intermediate of the gas-phase ligand exchange Ni(Me-amd)2 + BH3 → NiH(Me-amd) + BH2N(C(CH3)(NCH3))(CH3), singlet, with both the old and the new bonds; Me-amd: N,N'-dimethylacetamidinate by ωB97X-D3(BJ) (remark: spin-contaminated) → Ni-N distance (bond that the reaction breaks) 1.90 Å, Ni-N Mayer bond order (bond that the reaction breaks) 0.60, B-H distance (bond that the reaction breaks) 1.30 Å, B-H Mayer bond order (bond that the reaction breaks) 0.59, Ni-H distance (bond that the reaction forms) 1.63 Å, Ni-H Mayer bond order (bond that the reaction forms) 0.43